Task: estimate the r2SCAN result for a neutral Tl-on-Te antisite defect in Tl₅Te₂Br in I4/mcm, No. 140 (32-atom supercell, elemental reference states).
Answer: E_form 2.6 eV

Task: estimate the BEEF-vdW result for a neutral Al-on-Cu antisite defect in RuCu₃Al₈ in Pm3̄m, No. 221 (24-atom supercell, elemental reference states) (remark: doubtful: it includes the strain energy of another functional's geometry).
Answer: E_form 1.0 eV

Q: What does HSE06 give for a neutral Nb-site vacancy (site 2 of 7) in TaNb₇As₂P₆ in Cm, No. 8 (32-atom supercell, elemental reference states) (remark: doubtful: it includes the strain energy of another functional's geometry)?
A: The E_form is 5.0 eV.

Task: estimate the vdW-DF result for a neutral Ta-on-Nb antisite (site 6 of 6) in TaNb6C3N4 in Cm (42-atom cell, from the pure elements) (remark: doubtful: it includes the strain energy of another functional's geometry).
Answer: E_form -0.1 eV

Task: estimate the r²SCAN+SOC result for a neutral Hf vacancy in HfPt6Ag in P4/mmm (32-atom cell, from the pure elements) (remark: doubtful: it includes the strain energy of another functional's geometry).
Answer: E_form 5.7 eV

Q: What does PBEsol give for a neutral Zn vacancy in Pd2ZnIn in P4/mmm (32-atom cell, from the pure elements)?
A: The E_form is 1.7 eV.

Q: What does HSE06 give for a neutral P-site vacancy (site 5 of 7) in InGaAl₅P₇ in R3m, No. 160 (42-atom supercell, elemental reference states) (remark: doubtful: it includes the strain energy of another functional's geometry)?
A: The E_form is 4.6 eV.

Q: What does BEEF-vdW give for a neutral Zn-site vacancy (4-fold site) in Sr₂PtZn₃Ga₄ in P4̄m2, No. 115 (30-atom supercell, elemental reference states) (remark: doubtful: it includes the strain energy of another functional's geometry)?
A: The E_form is 0.4 eV.

Task: estimate the r²SCAN+D3(BJ)+SOC result for a neutral La vacancy in LaRhGa in P63/mmc (24-atom cell, from the pure elements).
Answer: E_form 4.1 eV

Q: What does r²SCAN+rVV10 give for neutral B in an interstitial position in perovskite LiNiH₃ (40-atom supercell, elemental reference states) (remark: doubtful)?
A: The E_form is 2.9 eV.

Task: estimate the PBEsol result for a neutral Ge-on-Ca antisite in CaGeN in P4/nmm (24-atom cell, from the pure elements).
Answer: E_form 3.6 eV

Task: estimate the HSE06 result for a neutral Se-site vacancy (next to 3 Ga) in a sheet of InGa₃Se₃S (48-atom supercell, elemental reference states).
Answer: E_form 3.2 eV

Task: estimate the r2SCAN result for a neutral Ga-site vacancy (next to 3 P) in Ga₄NP₂Sb in P3m1, No. 156 (32-atom supercell, elemental reference states).
Answer: E_form 1.0 eV

Task: estimate the r²SCAN+rVV10 result for a neutral O-site vacancy in Ba₂CrNbO₆ in Fm3̄m, No. 225 (40-atom supercell, elemental reference states) (remark: not the ground state).
Answer: E_form 6.1 eV

Q: What does r²SCAN+rVV10 give for a neutral Cs-site vacancy in CsK₂CoO₂ in I4/mmm, No. 139 (30-atom supercell, elemental reference states)?
A: The E_form is 0.7 eV.

Q: What does SevenNet-0 (machine-learned potential) give for a neutral K-on-Ba antisite defect in KBa₂O₆I in R3̄, No. 148 (30-atom supercell, elemental reference states)?
A: The E_form is 3.7 eV.